* MnFe6 [C2/m]: SevenNet-l3i5 (machine-learned potential) (remark: without LO-TO splitting) top zone-centre optical mode 308 cm⁻¹
* HgZn5Te6 [Cm]: Stillinger-Weber (force field) (remark: without LO-TO splitting) top zone-centre optical mode 275 cm⁻¹
* TiTaW2 [Cmm2]: SevenNet-0 (machine-learned potential) (remark: without LO-TO splitting) top zone-centre optical mode 226 cm⁻¹
* LaYSc2O6 [Cm]: LDA (remark: without LO-TO splitting) top zone-centre optical mode 657 cm⁻¹
* In2TeSe [P4/mmm]: PBE (remark: without LO-TO splitting) top zone-centre optical mode 125 cm⁻¹
* Hf5NbC6 [C2/m]: PBE (remark: without LO-TO splitting) top zone-centre optical mode 694 cm⁻¹
* PtPdSi [I-4m2]: PET-OMAD-S (machine-learned potential) (remark: doubtful; without LO-TO splitting) top zone-centre optical mode 326 cm⁻¹
* In3Ga2P4As [R3m]: PET-OMAD-S (machine-learned potential) (remark: without LO-TO splitting) top zone-centre optical mode 355 cm⁻¹
* BiSb3SeTe5 [Cm]: PBE (remark: without LO-TO splitting) top zone-centre optical mode 164 cm⁻¹
* CoNi2Cu2 [I4/mmm]: PET-OMat-S (machine-learned potential) (remark: without LO-TO splitting) top zone-centre optical mode 274 cm⁻¹
* NiZnS4 [P21/c]: MACE-MPA-0 (machine-learned potential) (remark: without LO-TO splitting) top zone-centre optical mode 451 cm⁻¹
* LiSc2Ga2 [P4/mbm]: PET-MAD-S 1.6 (machine-learned potential) (remark: without LO-TO splitting) top zone-centre optical mode 390 cm⁻¹
* PbSnBr4 [C2/m]: rev-vdW-DF2 (remark: without LO-TO splitting) top zone-centre optical mode 134 cm⁻¹
* Ba2GeSi [Amm2]: MACE-MPA-0 (machine-learned potential) (remark: without LO-TO splitting) top zone-centre optical mode 223 cm⁻¹
* Fe2CoNi2 [I4mm]: MEAM (force field) (remark: without LO-TO splitting) top zone-centre optical mode 289 cm⁻¹
* Sn2PtS4Se2 [C2/m]: SevenNet-l3i5+D3(BJ) (machine-learned potential) (remark: without LO-TO splitting) top zone-centre optical mode 306 cm⁻¹